Al7 Cd1 Sr2 (space group P-4m2)
functional: r2SCAN
E_f: -0.27 eV per atom

Ba4 Mg1 O5 (space group I4/m)
functional: SCAN+rVV10
theoretical band gap: 2.58 eV